Calculated properties

With the study of a defect (r²SCAN, against HSE06's band edges, with one trapped carrier's self-interaction removed), we obtain for F substituting for O in GaAlB$_2$O$_6$ (P2/c, No. 13) a defect formation energy E$_f$ (E$_F$ at midgap, most favorable chemical potentials) of 1.52 eV. With r²SCAN+rVV10, we obtain for Bi6Zn2Te4Se2S5 (P-3m1) a shear elastic modulus of 18 GPa and an elastic modulus (E) of 47 GPa. Calculations on spinel Mn$_3$NiLi$_2$O$_8$(100) (on: anion) with r2SCAN yield an adsorption energy of atomic hydrogen on a surface anion of -1.15 eV. Calculations on Mg$_{30}$SiTe$_{32}$ (Cm, No. 8) with r²SCAN+rVV10 yield a net magnetization of 0.00 μB/atom. With r²SCAN+rVV10, we obtain for Ga$_{11}$TlSb$_{12}$ (P3m1, No. 156) an atomic volume of 29.1 Å³ per atom. Calculations on SnPbBe$_{22}$Cu$_{20}$Ni$_4$ (P4mm, No. 99) with r2SCAN (remark: with spin-orbit coupling) yield a decomposition energy ΔE$_d$ (compound minus competing phases) of 31 meV per atom. Calculations on the (311) surface of Mg6TiO8 (Fm-3m) with the study of a molecule's splitting in DFT (r²SCAN, on a path from the gas that only a learned potential relaxed) (remark: on (311)) yield a r²SCAN barrier height E$_b$ for dissociative chemisorption of gaseous H$_2$ of 0 eV. With r2SCAN, we obtain for AuMg$_2$Y(131) (Cmcm, No. 63) an electron work function of 3.52 eV.